{"formula": "K6MgSi8", "sg": "R-3", "xc": "r2SCAN meta-GGA", "net magnetic moment μ [Bohr magnetons per atom]": 0.00}
{"formula": "CaLa6Zr6F44", "sg": "R3", "xc": "PBE0", "net magnetic moment μ [Bohr magnetons per atom]": 0.00}
{"formula": "SrGe(AsO4)2", "sg": "C2/m", "xc": "HSE06 hybrid DFT", "net magnetic moment μ [Bohr magnetons per atom]": 0.00}
{"formula": "La2TcO4", "sg": "I4/mmm", "xc": "r2SCAN+rVV10", "net magnetic moment μ [Bohr magnetons per atom]": 0.00}
{"formula": "Nb8Sb", "sg": "R-3", "xc": "DFT (PBE)", "net magnetic moment μ [Bohr magnetons per atom]": 0.00}
{"formula": "VCuZn2Ga2", "sg": "P4/mmm", "xc": "r2SCAN meta-GGA", "net magnetic moment μ [Bohr magnetons per atom]": 0.07}
{"formula": "K2Ni(CO3)2", "sg": "C2/m", "xc": "DFT (PBE)", "net magnetic moment μ [Bohr magnetons per atom]": 0.00}
{"formula": "KCu3S2", "sg": "C2/m", "xc": "r2SCAN+rVV10", "net magnetic moment μ [Bohr magnetons per atom]": 0.00}
{"formula": "SrPa2O6", "sg": "Pnma", "xc": "r2SCAN meta-GGA", "net magnetic moment μ [Bohr magnetons per atom]": 0.00}
{"formula": "NbMnP", "sg": "P-62m", "xc": "r2SCAN meta-GGA", "net magnetic moment μ [Bohr magnetons per atom]": 0.27}
{"formula": "Na4SiSe4", "sg": "P-421c", "xc": "r2SCAN meta-GGA", "net magnetic moment μ [Bohr magnetons per atom]": 0.00}
{"formula": "USb2O6", "sg": "C2/m", "xc": "r2SCAN+rVV10", "net magnetic moment μ [Bohr magnetons per atom]": 0.00}